Calculated properties

Calculations on Hf₃Zr₃CN₅ (P2/m) with r2SCAN+rVV10 yield a volume per atom of 12 Å³/atom.
With LDA, we obtain for Sc₂Sb₂Se₃Te₃ (Cm) a volume per atom of 26 Å³/atom.
Calculations on InB2P3 (R3) with GGA-PBE yield a volume per atom of 16 Å³/atom.
With PET-OMAD-S (machine-learned potential), we obtain for ZrTa₂C₃ (P2/m) a volume per atom of 11 Å³/atom.
Calculations on MnGa₂PbO₆ (P6̄m2) with SevenNet-0 (machine-learned potential) yield a volume per atom of 13 Å³/atom.
Calculations on VCuCl₂F (P2/m) with GGA-PBEsol yield a volume per atom of 17 Å³/atom.
With GGA-PBE, we obtain for KGdIr2Se6 (P4/mmm) (-1.2% biaxial strain in the (001) plane) a volume per atom of 24 Å³/atom.
With GGA-PBE, we obtain for BaSrCoNiO₅ (Pmmm) a volume per atom of 13 Å³/atom.